{"formula": "BaGaAl", "sg": "P-6m2", "case": "(11-20) surface, 8.9 Å film", "xc": "r²SCAN", "theoretical band gap [eV]": 0.00}
{"formula": "Zr6O3N", "sg": "R3", "xc": "BLYP", "theoretical band gap [eV]": 0.00}
{"formula": "Cs2PdSe2", "sg": "Pbam", "xc": "HSE06", "theoretical band gap [eV]": 1.96}
{"formula": "Mg2PdAu8", "sg": "C2/m", "case": "(001) surface, 18.6 Å film", "xc": "HSE06", "theoretical band gap [eV]": 0.00}
{"formula": "Ta2MnCuPt12", "sg": "I4/mmm", "xc": "GGA-PBEsol", "theoretical band gap [eV]": 0.00}
{"formula": "MgZnSe2 (100)", "sg": "Pna2_1", "case": "10.6 Å thin film", "xc": "HSE06", "theoretical band gap [eV]": 3.18}
{"formula": "Ti2CoNiGe2", "sg": "Pmc21", "xc": "HSE06", "theoretical band gap [eV]": 0.00}
{"formula": "VPd (100)", "sg": "P4/nmm", "case": "18.3 Å thin film", "xc": "HSE06", "theoretical band gap [eV]": 0.00}
{"formula": "SrZnSn2 (010)", "sg": "P2_1/m", "case": "9.0 Å thin film", "xc": "GGA-PBEsol", "theoretical band gap [eV]": 0.00}
{"formula": "SnTaNbO6 (010)", "sg": "Cm", "case": "3.8 Å thin film", "xc": "HSEsol", "theoretical band gap [eV]": 4.10}
{"formula": "Pd4AuIn (100)", "sg": "C2/m", "case": "12.6 Å thin film", "xc": "r²SCAN", "theoretical band gap [eV]": 0.00}
{"formula": "Au3Ag", "sg": "P-6m2", "case": "(11-20) surface, 5.7 Å film", "xc": "r²SCAN", "theoretical band gap [eV]": 0.00}